Computed values

Compound, Functional, Remark, Log10 of the desorption rate constant in s⁻¹ (200 °C), Log10 of the desorption rate constant in s⁻¹ (300 °C), Log10 of the desorption rate constant in s⁻¹ (400 °C)
BHBr2 adsorbed on Mo(111), detailed balance with unit sticking on rev-vdW-DF2, this method missed its lab check on binding energies, -13.7, -8.4, -4.8
MoI4* on the Si-terminated hexagonal MoSi2(10-11) surface, detailed balance with unit sticking on optB88-vdW//rev-vdW-DF2, the same calculation in rev-vdW-DF2 missed its lab check on binding energies; the surface itself rearranges, -16.5, -10.3, -6.0
adsorbed Al(CH2CHCH2)I2 on Al/Co-terminated CoAl(110), detailed balance with unit sticking on rev-vdW-DF2, "this method missed its lab check on binding energies; an adsorbate has partly split; close to its periodic image, so may depend on the cell's size; some starts fell apart, so it may be short-lived", -18.8, -12.0, -7.4
AlH3 adsorbed on Al/Ni-terminated NiAl(110), detailed balance with unit sticking on RPBE//rev-vdW-DF2, the same calculation in rev-vdW-DF2 missed its lab check on binding energies, 0.1, 2.9, 4.9